compound & space group & case & functional & remark & calculated VBM–CBM gap [eV] & experiment \\
\hline
ZrRbCsCl$_6$ & F$\bar{4}$3m & - & HSE06 & - & 5.03 & - \\
GaSe & - & sheet, on the lattice of GaTe & HSE06 & - & 1.07 & - \\
K2ClBr & C2/m & +4.5% shear strain between [100] and [010] & HSE06 & - & 5.83 & - \\
Ga2PSb & P-4m2 & +2% biaxial strain in the (001) plane & PBEsol & doubtful: the gap is so narrow that the bands may be crossed or inverted & 0.07 & - \\
Ga2InAlP4 & P3m1 & P3m1 order with 10% unlike pairs & TPSS & - & 1.02 & - \\
AlYLa$_2$O$_6$ & P4/mmm & - & PBE & - & 1.81 & - \\
SnSiGeAs$_4$ & P2 & -1.5% isotropic strain within the (001) plane & HSE06 & - & 0.27 & - \\
Ti$_2$HfSn$_3$O$_9$ & Cmmm & at a pressure of 2 GPa & TPSS & - & 1.49 & - \\
PdCs$_2$I$_2$F$_4$ & C2/m & -1.2% isotropic strain within the (010) plane & HSE06@PBE & - & 1.26 & - \\
Sn4SeSTe2 & P2/m & on the lattice of Pb4SeSTe2 & HSEsol & - & 0.00 & - \\
NbSiC$_2$ & P3m1 & +2% isotropic strain within the (0001) plane & LDA (VWN) & - & 0.00 & - \\
SnO2 & P3121 & - & r2SCAN+D3(BJ) & - & 2.30 & SnO2 (tetragonal, P42/mnm): band gap = 3.54 eV (300 K) \\
SnGeSi4 & Cm & +2.4% uniaxial strain along [100] & LAK & - & 0.41 & - \\
WMoO6 & - & sheet & revTPSS & - & 1.25 & - \\
Pb$_4$SSe$_3$ & P4/mmm & -1.5% uniaxial strain parallel to [001] & PBEsol & doubtful: the gap is so narrow that the bands may be crossed or inverted & 0.08 & - \\
Zn$_3$HgS$_2$Se$_2$ & P3m1 & - & WC & - & 0.69 & - \\
GeSi$_3$C & R3m & +1.2% isotropic strain within the (0001) plane & rev-vdW-DF2 & - & 0.00 & - \\
ZrAl$_2$BaS$_6$ & I$\bar{4}$2m & - & HSE06@PBE & - & 1.42 & - \\
Sr$_3$O$_2$Te & P$\bar{3}$m1 & - & GW (G₀W₀@LDA) & - & 0.98 & - \\
CsLiTe2 & P63/mmc & at 1.5 GPa & HSE06 & - & 0.38 & - \\
Mg$_4$STe$_3$ & P$\bar{4}$m2 & - & r²SCAN & - & 2.70 & - \\
ZnSnO3 & P2/c & - & PBE & - & 0.00 & ZnSnO3 (phase not stated): band gap = 3.5 eV (1e+20 carriers per cm³) \\
SrLi$_4$Se$_2$Br$_2$ & P4/mmm & -0.75% uniaxial strain parallel to [110] & PW91 & - & 2.71 & - \\
Mo$_5$W$_2$ & C2/m & -0.5% uniaxial strain parallel to [001] & LDA & - & 0.00 & - \\
defect chalcopyrite zinc thiogallate & - & - & HSE06@PBE & - & 3.46 & - \\
CdMg$_2$O$_3$ & C2/m & +1.5% biaxial strain parallel to (100), zero out-of-plane strain & PBEsol & - & 1.77 & - \\
Sn$_2$GeN$_4$ & P2$_1$/m & - & LAK & - & 1.11 & - \\
ZnO & F-43m & - & GW (G₀W₀@PBE) & - & 1.81 & band gap = 3.27 eV (zinc blende) \\
14H-silicon carbide & - & uniaxial strain ∥ [1$\bar{1}$00]: +1.6%, transverse dimensions constant & PBEsol & - & 1.61 & unstrained SiC (6H, P63mc): band gap = 3.02 eV (indirect) \\
titanium monosilicide & Cmmm & - & LDA & - & 0.00 & TiSi (Pnma): band gap = 0 eV (metallic, no gap) \\
Al$_2$TeSe & - & two-dimensional structure & HSE06 & - & 2.59 & - \\
Si$_2$CO$_6$ & C2 & +1.2% uniaxial strain parallel to [010] & PBE+D3 & - & 6.46 & - \\